Formula  Case  Functional  Remark  net unpaired spin inside the atomic Voronoi polyhedron [electrons]  s-projected spin magnetization within the atom's PAW sphere [electrons]  p-projected spin magnetization within the atom's PAW sphere [electrons]
Si  Sn(Si)-Va(Si) pair, charge -1, spin 1/2, about C2h symmetry, nucleus: Si with 3 Si at 2.34 to 2.40 Å and 1 Sn at 2.84 Å, with the most spin, mean of 4 alike  HSE06 hybrid DFT  sensitive to the k-mesh  0.170  0.017  0.061